Formula & Space group & Method & Remark & Result \\
\hline
Nb2PtZn3 & P63/mmc & r2SCAN & - & density of states at the Fermi level 0.63 per eV per atom \\
Ca2RhSn6 & Amm2, No. 38 & r2SCAN & - & ⟨V_Bader⟩(Ca) 15.3 Å³; ⟨V_Bader⟩(Rh) 24.6 Å³; ⟨V_Bader⟩(Sn) 31.1 Å³ \\
Nb3MnFe8 & R3m, No. 160 & r2SCAN & - & Bader partial charge averaged over Nb sites 0.90 e; Bader partial charge averaged over Mn sites 0.37 e; Bader partial charge averaged over Fe sites -0.39 e \\
Zr5Pb3Ge & P63/mcm, No. 193 & r2SCAN & - & optical reflectivity R at 450 nm 45 %; optical reflectivity R at 550 nm 48 %; optical reflectivity R at 633 nm 52 %; optical reflectivity R at 650 nm 52 % \\
YCuSnSeS2 & Cmcm & r2SCAN & - & hole mass along the a-axis 0.91 m_0; hole effective mass along the b axis 0.96 m_0; mh* (∥ c) 4.2 m_0 \\
C14H18O6 & P-1 & r2SCAN+rVV10 & - & elastic constant C11 24.0 GPa; elastic constant C12 21.1 GPa; elastic constant C13 19.5 GPa; elastic constant C22 44.1 GPa; elastic constant C23 25.3 GPa; elastic constant C33 27.7 GPa \\
NiAg2Zn3 & Cmmm, No. 65 & r2SCAN & - & cell volume per atom 14.2 Å^3/atom \\
Hf3CoRh2 & P4/mmm, No. 123 & r2SCAN & - & Hf–Co nearest-neighbor distance 2.77 Å; Hf–Rh nearest-neighbor distance 2.79 Å \\
C15H18BrNO3 & P21, No. 4 & HSE06 & - & calculated direct band gap 3.87 eV; calculated band gap with SOC 3.82 eV \\
CaYPdZn & Amm2 & r2SCAN & - & width of the photon-energy range with hyperbolic dispersion 0.00 eV; average interband ε₂ between 800 and 2500 nm 48 \\
MnPt5Zn6 & Cmmm, No. 65 & r2SCAN & - & ρλ along the worst axis 25.3 ×10⁻¹⁶ Ω m² \\
CaAg4Si2 & Cmmm, No. 65 & r2SCAN & - & unscreened Drude plasma energy 6.07 eV; minimum Drude plasma frequency over polarization directions 5.59 eV; lowest plasmon energy ħω_pl 11.23 eV; plasmonic figure of merit −ε′/ε″ at 633 nm 0.50; opaque-surface solar absorptance α_sol 36 %; T_lum (film thickness 10 nm) 39 % \\
CrAmI6 & C2/m, No. 12 & r2SCAN+U+rVV10 & - & Cr–I nearest-neighbor distance 2.77 Å; Am–I nearest-neighbor distance 3.07 Å \\
Sc3RhZn3Ge2 & P-62m, No. 189 & r2SCAN & - & cell volume per atom 17.1 Å^3/atom \\
Rb3Cu2HgF9 & P-3m1, No. 164 & r2SCAN & - & calculated band gap in the semiconducting spin channel 2.22 eV \\
TiNb3C2P2 & P3m1, No. 156 & r2SCAN & metallic, and in good metals electrons carry most of the heat & electronic thermal conductivity from the Wiedemann–Franz law at 300 K 42 W/(m·K); K/μ 1.48; longitudinal speed of sound 8.16 km/s; shear wave velocity 4.86 km/s; mean acoustic wave velocity 5.38 km/s; θD 675 K; minimum lattice thermal conductivity 1.8 W/(m·K) \\